- hydroxylated α-Al2O3(0001), with 15.3 bridging OH per nm², reaction O-H* + O-Y(OH)2* → (O)2Y(OH)* + H2O (condensation; following O-H* + YCp3 → O-Y(C5H5)2* + CpH and then O-Y(C5H5)2* + H2O → O-Y(C5H5)(OH)* + CpH and then O-Y(C5H5)(OH)* + H2O → O-Y(OH)2* + CpH; the grafted Y is bonded to one O and two OH of the surface), 1.37 nm² cell: HSE06-D3(BJ)//r²SCAN+rVV10 energy of the slab's lowest unoccupied state relative to the vacuum level after reaction and removal of any gas-phase product -1.03 eV
- a-SiO2 surface with an areal OH density of 4.1 × 10¹⁴ cm⁻², reaction O-H* + O-Al(OMe)2* → (O)2Al(OMe)* + MeOH (later ligand exchange; following O-H* + Al(OMe)3 → O-Al(OMe)2* + MeOH; the grafted Al is bonded to one O and one OH of the surface), 1.45 nm² supercell: HSE06-D3(BJ)//r²SCAN+rVV10 (remark: one patch of a glass that a learned potential made) energy of the slab's lowest unoccupied state relative to the vacuum level after reaction and removal of any gas-phase product -1.75 eV
- H-terminated Ge(111) (one H per surface Ge atom), etch step (*Ge)SiHF2 → *GeH + SiF2(g) (SiF2 leaving), 1.25 nm² surface cell: HSE06-D3(BJ)//r²SCAN+rVV10 (remark: its k-points omit Γ, so the gap may be too wide) slab LUMO energy vs. vacuum after reaction, with any gas-phase product removed -3.06 eV
- otherwise H-covered AlN(0001), reaction H2O(g) + C2H5* → OH* + C2H6(g) (exchange with a surface group; the molecule's H atom bonds to the surface group's C atom, and the rest of the molecule stays on the surface) at a surface Al atom, H on three top atoms in four, a neighbouring Al bears H, 1.00 nm² cell: r²SCAN+rVV10 (remark: its k-points omit Γ, so the gap may be too wide; the surface rearranged as it relaxed) energy of the slab's lowest unoccupied state relative to the vacuum level after reaction and removal of any gas-phase product -3.53 eV
- hydrogen-terminated Si(001)-2×1 surface, reaction CH3(g) + H* → CH4(g) (abstraction by a radical) at a surface Si atom, 2.36 nm² supercell: HSE06-D3(BJ)//r²SCAN+rVV10 (remark: its k-points omit Γ, so the gap may be too wide) energy of the slab's lowest unoccupied state relative to the vacuum level after reaction and removal of any gas-phase product -3.76 eV
- Si0.5Ge0.5(100)-(2×1):H (one H per dimer atom), etch step (*GeH)(*Si)2Si(OH) + H2O(g) + H2O(g) → (*GeH)(*Si)Si(OH)2 + *SiH + H2O(g) (H2O breaking the Si-Si back bond, with a second H2O as the proton's relay), attack on the 2.36 Å bond of Si, initial distances to O, Si, Si and Ge of 1.66, 2.35, 2.36 and 2.47 Å respectively, 1.22 nm² slab cell: HSE06-D3(BJ)//r²SCAN+rVV10 (remark: its k-points omit Γ, so the gap may be too wide; one random arrangement of the alloy) slab LUMO energy vs. vacuum after reaction, with any gas-phase product removed -3.05 eV
- 4H-SiC(000-1), with one H on each top C atom, etch step (*Si)3CH + CH3(g) → (*Si)3C• + CH4(g) (CH3• taking H), 0.98 nm² cell: HSE06-D3(BJ)//r²SCAN+rVV10 (remark: on the hexagonally stacked one of this polytype's two terraces) slab LUMO energy vs. vacuum after reaction, with any gas-phase product removed -2.73 eV
- hydroxylated m-HfO2(-111) surface with 2.3 nm⁻² terminal and 2.3 nm⁻² bridging OH, reaction O-H* + NbF5 → O-NbF4* + HF (first ligand exchange), 1.31 nm² supercell: HSE06-D3(BJ)//r²SCAN+rVV10 energy of the slab's lowest unoccupied state relative to the vacuum level after reaction and removal of any gas-phase product -3.34 eV